Computed values

compound & space group & case & theory & average electron effective mass [m0] \\
\hline
wurtz-kesterite Ag$_2$ZnSiS$_4$ & - & at 3 GPa & GLLB-SC & 0.23 \\
C3H7NO2Te & P212121 & - & HSE06+D3(BJ) & 2.68 \\